DFT results

formula  case  theory  remark  result
methylated amorphous SiO2 (a model of SiOCH), with 2.8 Si-CH3 and 1.4 OH per nm²  dichlorobis(cyclopentadienyl)hafnium adsorbed, 1.45 nm² cell  HSE06-D3(BJ)//r²SCAN+rVV10  not checked against measurements; one patch of a glass that a learned potential made; the slab may have a lower form  E_ads of the molecule (negative = bound) -1.05 eV
a-In-Zn-O (cation ratio In:Zn = 1:5)  O atom (bonded to 1 In and 3 Zn; 4.00 Å from the defect) at an O vacancy (charge +2; the missing O was bonded to 2 In and 2 Zn; nearest metals In at 1.8 Å, Zn at 2.2 Å, Zn at 2.5 Å, In at 2.9 Å and Zn at 3.2 Å)  r2SCAN meta-GGA  not checked against measurements; a learned potential made the glass; without the cell's charged background, about 0.2 eV higher per unit of positive charge; with the core hole its sign may differ  ΔEB(O 1s, initial state) with respect to the pristine-film O average -0.30 eV; O 1s BE shift (initial state only, same atom, defective minus pristine) -0.14 eV
gaseous VBr2  name: vanadium dibromide  binary-encounter-Bethe (BEB) theory on Hartree-Fock orbitals with an ωB97M-V threshold  not checked against measurements; Hartree-Fock's electronic state may differ from DFT's; may be too high, from the shift of the highest orbital  total electron-impact ionization cross section at 10 eV 0.396 Å²; total electron-impact ionization cross section at 12 eV 1.74 Å²; total electron-impact ionization cross section at 15 eV 4.26 Å²; total electron-impact ionization cross section at 20 eV 7.53 Å²; total electron-impact ionization cross section at 30 eV 10.9 Å²; total electron-impact ionization cross section at 50 eV 12.9 Å²
SiH2(NMe2)2 adsorbed on a free monolayer of MoS2  molecularly adsorbed at 0.72 per nm²  r²SCAN+rVV10  -  total Bader charge summed over the adsorbate atoms, net of nuclear charge 0.03 e; VL shift upon adsorption -0.45 eV
Ti(NH2)F2(ads) → Ti(NH2)F(ads) + F(ads) on TiN(100) with mixed N/Ti termination  -  r²SCAN+rVV10//rev-vdW-DF2  the same calculation in rev-vdW-DF2 missed its lab check  Ea from the adsorbed reactant 1.44 eV
Ru(0001) (clean surface)  bis(ethylcyclopentadienyl)ruthenium adsorbed on a full inhibitor layer of C6H6 (bound by C6H6 → C6H6*; 2.5 per nm²), less one molecule per cell,, 1.57 nm² slab cell, gas phase at 10 Pa  transition-state theory on rev-vdW-DF2//r²SCAN+rVV10  not checked against measurements; with estimated vibrations  log10 θ_mol,eq (fractional, non-reactive) at 250 °C -7.8
Pca2₁ HfO2 with 6.25% Ti on the cation sites  (111) layer strained biaxially by -1%, random alloy modelled by a single Hf30Ti2O64 SQS, no domain walls, long axis as 1 and polarization direction as 3, fluorite taken as the nonpolar reference  r2SCAN meta-GGA  not checked against measurements  piezoelectric tensor element e33 -1.49 C/m²; piezoelectric tensor element e31 -2.04 C/m²; piezoelectric tensor element e32 -1.70 C/m²; piezoelectric tensor element e15 -0.36 C/m²; piezoelectric tensor element e24 0.68 C/m²
atomic Cl adsorbed on aminated monoclinic HfO2(001), with 3.8 bridging NH2 and 3.8 bridging OH per nm²  0.95 adsorbates per nm²  HSE06-D3//r²SCAN+rVV10  not checked against measurements; the surface is metastable, as it has a lower form  ΔE_ads (negative means binding) -1.35 eV; ΔE_ads relative to ½ Cl2(g) -0.04 eV